rhombohedral TiIn2RbCl6 [R3], (0001)-plane biaxial strain: +0.75%; DFT (PBEsol); magnetic moment per atom: 0.10 μB/atom
CoNiZnO4 [Imma]; hybrid DFT (HSE06); maximum local spin moment: 0.890 μB
CO [Pnma], at 2 GPa; r2SCAN+D3(BJ); calculated VBM–CBM gap: 5.10 eV
orthorhombic Sn4Rh4La3 [Immm]; DFT (PBEsol); average volume per atom: 23.1 Å³ per atom
trigonal VHfS2Se2 [P-3m1], in the HfTaS2Se2 lattice; hybrid DFT (HSE06); magnetic moment per atom: 0.17 μB/atom
MnPd2In [Fm-3m]; SevenNet-l3i5 (machine-learned potential); average volume per atom: 16.5 Å³ per atom
rhombohedral Bi2TeI [R-3m], (0001)-plane biaxial strain: -1.6%; r2SCAN+D3(BJ); calculated VBM–CBM gap: 0.19 eV
tetragonal Ni4EuSb2 [P42/mnm]; hybrid DFT (HSE06) (remark: doubtful: it includes the strain energy of another functional's geometry); formation enthalpy: -0.34 eV atom⁻¹